Simulation summary

When the strontium silver oxide SrAgO₂ in No. 123 is calculated with r²SCAN, the ρλ perpendicular to the c-axis is 14.49 10⁻¹⁶ Ω m² and the ρλ along the c-axis is 789.5 10⁻¹⁶ Ω m².
When RhCu₂Al intermetallic in No. 139 is calculated with r²SCAN, the ρλ perpendicular to the c-axis is 8.986 10⁻¹⁶ Ω m² and the ρλ along the c-axis is 7.071 10⁻¹⁶ Ω m².
When the strontium silver copper silicide SrAgCuSi₂ in No. 119 is calculated with GGA-PBEsol, the ρλ perpendicular to the c-axis is 15.43 10⁻¹⁶ Ω m², the ρλ along the c-axis is 10.81 10⁻¹⁶ Ω m², the VRH Poisson's ratio is 0.257, the isotropic aggregate V_P is 5.250 km s⁻¹, the polycrystalline transverse sound velocity is 3.001 km s⁻¹ and the elastic-constant Debye temperature T_D is 377.2 K.
When WAl intermetallic in No. 194 is calculated with r²SCAN, the ρλ perpendicular to the c-axis is 8.026 10⁻¹⁶ Ω m² and the ρλ along the c-axis is 6.972 10⁻¹⁶ Ω m².
We ran r²SCAN on TaCuGa2 in P4/mmm and found that its ρλ perpendicular to the c-axis is 16.47 10⁻¹⁶ Ω m² and its ρλ along the c-axis is 15.09 10⁻¹⁶ Ω m².
We ran GGA-PBEsol on Ta₂Pd intermetallic in No. 129 and found that its ρλ perpendicular to the c-axis is 7.655 10⁻¹⁶ Ω m², its ρλ along the c-axis is 15.15 10⁻¹⁶ Ω m², its VRH Poisson's ratio is 0.344, its isotropic aggregate V_P is 4.514 km s⁻¹, its polycrystalline transverse sound velocity is 2.202 km s⁻¹ and its elastic-constant Debye temperature T_D is 288.8 K.
We ran r2SCAN+D3(BJ)-ATM on bcc barium (biaxial ε_∥ = +3%, (001) plane) and found that its ρλ perpendicular to the c-axis is 25.44 10⁻¹⁶ Ω m², its ρλ along the c-axis is 27.95 10⁻¹⁶ Ω m², its E_strained − E_unstrained is 4.707 meV per atom and its mean in-plane stress σ_∥ (positive = tensile) is 0.388 GPa.
When Y₂Pt₃Cu intermetallic in No. 166 is calculated with GGA-PBEsol, the ρλ perpendicular to the c-axis is 18.14 10⁻¹⁶ Ω m², the ρλ along the c-axis is 9.904 10⁻¹⁶ Ω m², the VRH Poisson's ratio is 0.302, the isotropic aggregate V_P is 4.506 km s⁻¹, the polycrystalline transverse sound velocity is 2.401 km s⁻¹ and the elastic-constant Debye temperature T_D is 306.8 K.
When Zn₃Ga intermetallic in No. 139 is calculated with r²SCAN, the ρλ perpendicular to the c-axis is 5.952 10⁻¹⁶ Ω m² and the ρλ along the c-axis is 6.212 10⁻¹⁶ Ω m².
When NiRu₂ intermetallic in No. 164 (with the lattice vectors of NiCu₂) is calculated with r²SCAN, the ρλ perpendicular to the c-axis is 3.593 10⁻¹⁶ Ω m² and the ρλ along the c-axis is 4.510 10⁻¹⁶ Ω m².
We ran r²SCAN on vanadium monosulfide (VS) in No. 187 and found that its ρλ perpendicular to the c-axis is 11.57 10⁻¹⁶ Ω m² and its ρλ along the c-axis is 6.760 10⁻¹⁶ Ω m².
We ran GGA-PBEsol on Ti₂WAl₃ intermetallic in No. 164 and found that its ρλ perpendicular to the c-axis is 36.87 10⁻¹⁶ Ω m², its ρλ along the c-axis is 12.05 10⁻¹⁶ Ω m², its VRH Poisson's ratio is 0.307, its isotropic aggregate V_P is 5.931 km s⁻¹, its polycrystalline transverse sound velocity is 3.129 km s⁻¹ and its elastic-constant Debye temperature T_D is 418.7 K.
When CaRuZn2 in P4/mmm is calculated with r²SCAN, the ρλ perpendicular to the c-axis is 19.83 10⁻¹⁶ Ω m² and the ρλ along the c-axis is 29.22 10⁻¹⁶ Ω m².
We ran GGA-PBEsol on VTa in P4/nmm (on the lattice of VW) and found that its ρλ perpendicular to the c-axis is 4.177 10⁻¹⁶ Ω m² and its ρλ along the c-axis is 4.245 10⁻¹⁶ Ω m².
When BaPd₂Au intermetallic in No. 166 is calculated with r²SCAN, the ρλ perpendicular to the c-axis is 12.14 10⁻¹⁶ Ω m² and the ρλ along the c-axis is 62.57 10⁻¹⁶ Ω m².
We ran r²SCAN on Ba₂NiCu intermetallic in No. 160 and found that its ρλ perpendicular to the c-axis is 16.35 10⁻¹⁶ Ω m² and its ρλ along the c-axis is 18.44 10⁻¹⁶ Ω m².
When HfZr₂ intermetallic in No. 191 is calculated with LDA, the ρλ perpendicular to the c-axis is 13.32 10⁻¹⁶ Ω m² and the ρλ along the c-axis is 13.00 10⁻¹⁶ Ω m².
We ran GGA-PBEsol on Ba2NiAgN in P4/mmm and found that its ρλ perpendicular to the c-axis is 30.17 10⁻¹⁶ Ω m², its ρλ along the c-axis is 13.22 10⁻¹⁶ Ω m², its VRH Poisson's ratio is 0.291, its isotropic aggregate V_P is 3.884 km s⁻¹, its polycrystalline transverse sound velocity is 2.108 km s⁻¹ and its elastic-constant Debye temperature T_D is 246.0 K.
When the lanthanum silver carbide La₂AgC in No. 166 (with the lattice vectors of Y₂AgC) is calculated with GGA-PBEsol, the ρλ perpendicular to the c-axis is 12.21 10⁻¹⁶ Ω m² and the ρλ along the c-axis is 45.66 10⁻¹⁶ Ω m².
We ran GAM on YAlGa intermetallic in No. 187 (with the lattice vectors of YAlSi) (remark: doubtful: it relaxed to a cell whose proportions differ from the given one's by over 8%) and found that its ρλ perpendicular to the c-axis is 16.82 10⁻¹⁶ Ω m² and its ρλ along the c-axis is 10.58 10⁻¹⁶ Ω m².
We ran GGA-PBEsol on TaSiSb in No. 129 and found that its ρλ perpendicular to the c-axis is 34.66 10⁻¹⁶ Ω m², its ρλ along the c-axis is 40.47 10⁻¹⁶ Ω m², its VRH Poisson's ratio is 0.220, its isotropic aggregate V_P is 5.314 km s⁻¹, its polycrystalline transverse sound velocity is 3.183 km s⁻¹ and its elastic-constant Debye temperature T_D is 400.9 K.
When RuIr₂ intermetallic in No. 139 is calculated with GGA-PBEsol, the ρλ perpendicular to the c-axis is 4.108 10⁻¹⁶ Ω m² and the ρλ along the c-axis is 5.851 10⁻¹⁶ Ω m².
When Ta₂Ru intermetallic in No. 139 is calculated with r²SCAN, the ρλ perpendicular to the c-axis is 7.707 10⁻¹⁶ Ω m² and the ρλ along the c-axis is 11.45 10⁻¹⁶ Ω m².
We ran r²SCAN on Y2ZnAl in P4/mmm and found that its ρλ perpendicular to the c-axis is 18.07 10⁻¹⁶ Ω m², its ρλ along the c-axis is 23.78 10⁻¹⁶ Ω m² and its relative energy vs. the Fm3̄m polymorph is -2.70 meV per atom.
When TaTiC2 in P4/mmm is calculated with r2SCAN+D3(BJ)-ATM, the ρλ perpendicular to the c-axis is 9.488 10⁻¹⁶ Ω m² and the ρλ along the c-axis is 9.440 10⁻¹⁶ Ω m².
We ran r²SCAN on Y₂PdCd intermetallic in No. 123 and found that its ρλ perpendicular to the c-axis is 13.24 10⁻¹⁶ Ω m² and its ρλ along the c-axis is 15.54 10⁻¹⁶ Ω m².
When CuRh₃ intermetallic in No. 139 is calculated with r²SCAN, the ρλ perpendicular to the c-axis is 5.366 10⁻¹⁶ Ω m² and the ρλ along the c-axis is 10.77 10⁻¹⁶ Ω m².
We ran r²SCAN on CuVN2 in R-3m and found that its ρλ perpendicular to the c-axis is 22.06 10⁻¹⁶ Ω m² and its ρλ along the c-axis is 18.24 10⁻¹⁶ Ω m².
We ran r²SCAN on Zr2NbPd in P4/mmm and found that its ρλ perpendicular to the c-axis is 8.408 10⁻¹⁶ Ω m² and its ρλ along the c-axis is 14.99 10⁻¹⁶ Ω m².
We ran r²SCAN on Sc₃Al intermetallic in No. 139 and found that its ρλ perpendicular to the c-axis is 26.22 10⁻¹⁶ Ω m² and its ρλ along the c-axis is 27.26 10⁻¹⁶ Ω m².
When the vanadium ruthenium silicide VRuSi in No. 107 (with the lattice vectors of MoRuSi) is calculated with r2SCAN+D3(BJ)-ATM, the ρλ perpendicular to the c-axis is 13.62 10⁻¹⁶ Ω m² and the ρλ along the c-axis is 7.921 10⁻¹⁶ Ω m².
When HfZrAl in P63/mmc is calculated with GGA-PBEsol, the ρλ perpendicular to the c-axis is 13.65 10⁻¹⁶ Ω m², the ρλ along the c-axis is 8.628 10⁻¹⁶ Ω m², the VRH Poisson's ratio is 0.275, the isotropic aggregate V_P is 4.826 km s⁻¹, the polycrystalline transverse sound velocity is 2.689 km s⁻¹ and the elastic-constant Debye temperature T_D is 330.4 K.